Calculated properties

m-HfO2, Rh interstitial (Rh(i)), charge +3 by r²SCAN (remark: such values missed their lab check, which had only other elements; the frozen core may make Hf's shifts 10 to 20% too large) → initial-state Hf 4f binding-energy shift from the perfect crystal (mean over 2 atoms 2.6 Å from the defect's centre) 0.60 eV, initial-state Hf 4f binding-energy shift from the perfect crystal (mean over 2 atoms 3.0 Å from the defect's centre) 0.78 eV, initial-state Hf 4f binding-energy shift from the perfect crystal (mean over 2 atoms 3.3 Å from the defect's centre) 0.56 eV